Calculated properties

neutral B atom interacting with a neutral Cs atom in vacuum, b = 0 trajectory on the lowest electronic state found, as a function of relative translational energy; scalar-relativistic r2SCAN (remark: not checked against measurements); distance of closest approach (at 1 eV): 1.912 Å; distance of closest approach (at 3 eV): 1.738 Å; distance of closest approach (at 10 eV): 1.468 Å; distance of closest approach (at 30 eV): 1.201 Å; distance of closest approach (at 100 eV): 0.897 Å; distance of closest approach (at 300 eV): 0.638 Å
O vacancy decorated with 2 H atoms near the amorphous SiO2/amorphous InGaZnO4 interface, 0.7 Å deep in a-InGaZnO4, measured from interface 2; HISS (remark: one site in one model; not checked against measurements); binding energy (positive if bound) relative to 2 free H atoms (charge 0 before and after): 5.56 eV